First-principles data

* HfZr2SnS8 (No. 82), at a pressure of 1 GPa: DFT-PBEsol volume per atom 20.1 Å³/atom